1. Ta2CoAl3 (R-3m, no. 166), -0.5% uniaxial strain along [11-20]: r²SCAN volume 14.5 Å³ per atom
2. Cs2CaCd2Te4 (C2/m, no. 12): r2SCAN+D3(BJ)-ATM volume 37.9 Å³ per atom
3. K3In2Cl5 (I4/mmm, no. 139): PBEsol volume 30.5 Å³ per atom
4. InTaO4 (Cmmm, no. 65): PBEsol formation energy -2.40 eV per atom
5. Zn3NF3 (Pm-3m, no. 221): PET-MAD-S 1.6 (machine-learned potential) bulk modulus 137 GPa
6. HfZr2S2Se4 (P3m1, no. 156): rVV10 bulk modulus 37 GPa
7. MgCuIn (F-43m, no. 216): HSE06 density of states within about 0.2 eV of the Fermi level 0.324 states/eV per atom, mean Fermi velocity 13.41 10⁵ m/s
8. CdTiSeO6 (P312, no. 149): mTASK electron effective mass 0.57 electron masses
9. ZnPtSb (F-43m, no. 216): PBEsol computed band gap 0.00 eV
10. In2Au3Sb5 (R3m, no. 160): PET-MAD-S 1.6 (machine-learned potential) formation energy 0.05 eV per atom
11. ordered Pb2Si0.5Ge2.5 (Cm, no. 8): PBEsol formation energy 0.25 eV per atom
12. SrCa3As2 (Immm): r2SCAN+D4 energy of mixing from Sr2As and Ca2As in the I4/mmm structure 60.54 meV/atom
13. Ni2Ru3 (R-3m): TM (remark: doubtful: it includes the strain energy of another functional's geometry) formation energy 0.18 eV per atom
14. CoSn2 (I4/mcm, no. 140): r²SCAN density of states within about 0.2 eV of the Fermi level 0.450 states/eV per atom
15. Mg3GeC2N6 (C2/m, no. 12): r²SCAN density 2.990 g/cm³, mean distance to the nearest neighbour 1.558 Å, lattice constant a 5.728 Å, lattice constant b 9.866 Å, lattice constant c 5.174 Å, β of the conventional cell 105.5 °
16. Si2CGe (P3m1, no. 156), +1.6% biaxial strain in the (0001) plane: HSEsol+SOC computed band gap 0.00 eV